DFT results

Formula & Case & Functional & Remark & Result \\
\hline
α-cristobalite SiO2(101) with 4.9 single silanols per nm² & O atom (in C9H17N2O3Zr; bonded to C and O; accepting an H bond from O) of the adsorbed product of the step O-Zr(C5H5)(NMe2)2* + O3 → O-Zr(C5H5)(NMe2)(NMeCH2-OOOH)* (earlier: ZrCp(NMe2)3 binds at O-H and loses NMe2 as HNMe2), coverage 0.61 per nm² & r2SCAN on r2SCAN+rVV10 geometries & the product may have lower forms; less sure, as electrons probably drifted into a level that the hole pulls down & final-state Bader charge of O, including the core-hole charge -0.36 e; Bader electrons gained by the adsorbate upon core-hole creation (overestimates the charge transfer) 0.11 \\
a-InGaZnO4 with OH coverage of 6.9 nm⁻² & surface O atom (bonded to Zn and Ga, and to C of the adsorbate; 0.5 Å below the adsorbate-free surface's top heavy atom) beside intact adsorbed C2H4, adsorbed at a surface density of 0.86 × 10¹⁴ per cm² & r2SCAN on r2SCAN+rVV10 geometries & one small patch, and a learned potential made the glass; the surface is metastable, as it has a lower form; a bond of the surface opens & ground-state q_Bader(O) -1.20 e; final-state Bader charge of O, including the core-hole charge -0.73 e \\
monoclinic hafnium(IV) oxide & (O_i–O_i) defect complex, charge -2, atom: O with 1 O at 1.45 Å and 4 Hf at 2.08 to 2.74 Å, part of the defect & DFT-r2SCAN & - & O Bader charge q (ground state) -0.68 e \\
hydroxylated α-Al2O3(0001), with 15.3 bridging OH per nm² & O atom (bonded to W) of intact adsorbed WOF4, coverage 0.73 per nm² & r2SCAN on r2SCAN+rVV10 geometries & - & ground-state q_Bader(O) -0.77 e \\
clean (110) face of TiO2 in the rutile structure & surface O atom (bonded to 2 Ti, and to Si of the adsorbate; 0.1 Å above the adsorbate-free surface's top heavy atom) beside the adsorbed product of the step SiMe3(NMe2) → SiMe3* + NMe2*, adsorbed at a surface density of 0.87 × 10¹⁴ per cm² & r2SCAN on r2SCAN+rVV10 geometries & the product may have lower forms & ground-state q_Bader(O) -1.44 e; final-state Bader charge of O, including the core-hole charge -0.88 e \\